Within r2SCAN+rVV10, (benzene)(1,3-cyclohexadiene)ruthenium adsorbed on a full inhibitor layer of aniline (bound by aniline → C6H6N* + ½ H2; 1.9 per nm²), less one molecule per cell, on bare Ru(0001) (1.57 nm² cell) is found to have a shortest distance from the molecule's C to the surface's Ru of 2.12 Å, a shortest distance from the molecule's Ru to the surface's Ru of 2.26 Å, a height of the precursor's Ru above the undisturbed layer's top heavy atom of -0.3 Å and a net Bader charge of the adsorbed molecule of -0.67 e.